[PBEsol] (0 0 1) NaCl-type silver(I) chloride surface, 8.2 Å film: mean nearest-neighbour (NN) spacing = 2.696 Å, film thickness (nucleus to nucleus) = 5.576 Å, shortest interatomic distance = 2.665 Å
[PBE] (11-20) ordered Hg0.5Mg0.5Se0.5Te0.5 surface in R3m, 6.7 Å film: mean nearest-neighbour (NN) spacing = 2.654 Å, film thickness (nucleus to nucleus) = 5.174 Å, shortest interatomic distance = 2.548 Å
[PBEsol] (10-10) RuAl2 surface in P-3m1, 19.8 Å film: mean nearest-neighbour (NN) spacing = 2.515 Å, film thickness (nucleus to nucleus) = 18.69 Å, shortest interatomic distance = 2.462 Å
[r2SCAN+D3(BJ)] WReS4 in C2/m, two-dimensional (2D) nanosheet, 2 layers: mean nearest-neighbour (NN) spacing = 2.386 Å, vertical distance between the top and bottom atoms = 9.390 Å, mean interlayer distance = 6.164 Å
[PBE] SnSiO4 in I41/amd, (110) surface, 11.6 Å film: mean nearest-neighbour (NN) spacing = 1.733 Å, film thickness (nucleus to nucleus) = 11.27 Å, shortest interatomic distance = 1.642 Å
[PBEsol] rock-salt PbSe in Fm-3m, (001) surface, 15.3 Å film: mean nearest-neighbour (NN) spacing = 2.933 Å, film thickness (nucleus to nucleus) = 12.08 Å, shortest interatomic distance = 2.884 Å
[PBEsol] Mg4S3Te in P3m1, (11-20) surface, 8.3 Å film: mean nearest-neighbour (NN) spacing = 2.432 Å, film thickness (nucleus to nucleus) = 7.481 Å, shortest interatomic distance = 2.348 Å
[PBEsol] (0001) β-silicon nitride surface in P6_3/m, 5.8 Å film: mean nearest-neighbour (NN) spacing = 1.663 Å, film thickness (nucleus to nucleus) = 4.835 Å, shortest interatomic distance = 1.612 Å
[PBEsol] NbS2 in P42/mnm, (001) surface, 6.6 Å film: mean nearest-neighbour (NN) spacing = 2.337 Å, film thickness (nucleus to nucleus) = 5.242 Å, shortest interatomic distance = 2.256 Å
[PBEsol] (1 0 0) TaNbO5 surface in Pmn2_1, 3.8 Å film: mean nearest-neighbour (NN) spacing = 1.845 Å, film thickness (nucleus to nucleus) = 2.227 Å, shortest interatomic distance = 1.806 Å
[PBEsol] RuCo6 in C2/m, (100) surface, 3.9 Å film: mean nearest-neighbour (NN) spacing = 2.360 Å, film thickness (nucleus to nucleus) = 3.050 Å, shortest interatomic distance = 2.283 Å
[PBEsol] wilkmanite (trinickel tetraselenide), (0 0 1)-oriented surface, 5.3 Å film: mean nearest-neighbour (NN) spacing = 2.208 Å, film thickness (nucleus to nucleus) = 4.471 Å, shortest interatomic distance = 2.166 Å
[PBEsol] (1 0 0) In2AlAs3 surface in Imm2, 8.4 Å film: mean nearest-neighbour (NN) spacing = 2.509 Å, film thickness (nucleus to nucleus) = 6.904 Å, shortest interatomic distance = 2.437 Å
[PBE+D3(BJ)] ordered SnTe0.5S0.5Se in P2/m, two-dimensional (2D) nanosheet, 2 layers: mean nearest-neighbour (NN) spacing = 2.710 Å, vertical distance between the top and bottom atoms = 9.791 Å, mean interlayer distance = 6.405 Å
[PBEsol] (10-10) RbZnBr3 surface in P6_3/mmc, 19.1 Å film: mean nearest-neighbour (NN) spacing = 2.788 Å, film thickness (nucleus to nucleus) = 16.86 Å, shortest interatomic distance = 2.558 Å
[PBEsol] (10-10) LaPd2In surface in P6_3/mmc, 4.0 Å film: mean nearest-neighbour (NN) spacing = 2.683 Å, film thickness (nucleus to nucleus) = 2.514 Å, shortest interatomic distance = 2.674 Å
[PBEsol] C49 HfSi2 in Cmcm, (001) surface, 9.1 Å film: mean nearest-neighbour (NN) spacing = 2.526 Å, film thickness (nucleus to nucleus) = 7.550 Å, shortest interatomic distance = 2.375 Å
[PBE] CaMn2Pb2 in I4/mmm, (100) surface, 6.8 Å film (remark: not the ground state): mean nearest-neighbour (NN) spacing = 2.768 Å, film thickness (nucleus to nucleus) = 4.941 Å, shortest interatomic distance = 2.642 Å
[PBEsol] metallic rhodium, thin film exposing the (110) face, about 8 Å thick, with Fe for the outermost Rh: mean nearest-neighbour (NN) spacing = 2.500 Å, vertical distance between the top and bottom atoms = 6.296 Å, nearest-neighbour separation between a substitutional atom and the host film = 2.484 Å
[PBEsol] (11-20) ordered Ga0.5Al0.5As surface in P3m1, 10.0 Å film: mean nearest-neighbour (NN) spacing = 2.441 Å, film thickness (nucleus to nucleus) = 8.436 Å, shortest interatomic distance = 2.406 Å
[PBEsol] (1 0 0) CuMnAs surface in P4/nmm, 8.9 Å film (remark: not the ground state): mean nearest-neighbour (NN) spacing = 2.415 Å, film thickness (nucleus to nucleus) = 7.529 Å, shortest interatomic distance = 2.354 Å
[PBE] ordered W0.5Mo0.5Te1.5S0.5, two-dimensional (2D) nanosheet: mean nearest-neighbour (NN) spacing = 2.578 Å, vertical distance between the top and bottom atoms = 3.783 Å, lattice parameter a = 3.470 Å, lattice parameter b = 5.989 Å, mean Te–neighbor distance (3 nearest neighbors) = 2.746 Å, mean S–neighbor distance (3 nearest neighbors) = 2.427 Å
[r²SCAN] Pt in Fm-3m, (001) surface, 3.9 Å film: mean nearest-neighbour (NN) spacing = 2.718 Å, film thickness (nucleus to nucleus) = 1.873 Å, shortest interatomic distance = 2.718 Å
[PBE] (11-20) Si2CGe surface in R3m, 3.6 Å film: mean nearest-neighbour (NN) spacing = 1.950 Å, film thickness (nucleus to nucleus) = 2.744 Å, shortest interatomic distance = 1.818 Å
[PBE] (10-10) InSn surface in P6_3/mmc, 15.9 Å film: mean nearest-neighbour (NN) spacing = 3.077 Å, film thickness (nucleus to nucleus) = 13.90 Å, shortest interatomic distance = 3.037 Å
[PBE+D3(BJ)] TaPtAs2Br2 in Pm, two-dimensional (2D) nanosheet, 2 layers: mean nearest-neighbour (NN) spacing = 2.594 Å, vertical distance between the top and bottom atoms = 11.26 Å, mean interlayer distance = 6.891 Å
[PBEsol] (1 0 1) tetragonal tungsten disilicide surface, 14.8 Å film: mean nearest-neighbour (NN) spacing = 2.568 Å, film thickness (nucleus to nucleus) = 13.65 Å, shortest interatomic distance = 2.530 Å
[PBEsol] Al2NP in P3m1, (11-20) surface, 6.9 Å film: mean nearest-neighbour (NN) spacing = 1.964 Å, film thickness (nucleus to nucleus) = 6.362 Å, shortest interatomic distance = 1.810 Å
[PBEsol] TiO2-II in Pbcn, (001) surface, 12.2 Å film: mean nearest-neighbour (NN) spacing = 1.845 Å, film thickness (nucleus to nucleus) = 11.33 Å, shortest interatomic distance = 1.811 Å
[PBEsol] (10-10) 1T-rhodium ditelluride surface in P-3m1, 10.2 Å film: mean nearest-neighbour (NN) spacing = 2.572 Å, film thickness (nucleus to nucleus) = 8.508 Å, shortest interatomic distance = 2.535 Å
[PBE] HfZrN2 in Pmmn, (001) surface, 11.0 Å film: mean nearest-neighbour (NN) spacing = 2.249 Å, film thickness (nucleus to nucleus) = 9.652 Å, shortest interatomic distance = 2.210 Å
[PBEsol] W2Co2BP in Pmn21, (010) surface, 17.5 Å film: mean nearest-neighbour (NN) spacing = 2.216 Å, film thickness (nucleus to nucleus) = 17.27 Å, shortest interatomic distance = 2.035 Å